{"compound": "VSe2", "space_group": "R3m", "method": "r²SCAN+D3(BJ)", "E_form [eV atom⁻¹]": -0.83}
{"compound": "HgCd2Se2Te", "space_group": "Imm2", "method": "hybrid DFT (HSE06)", "theoretical band gap Eg [eV]": 0.71}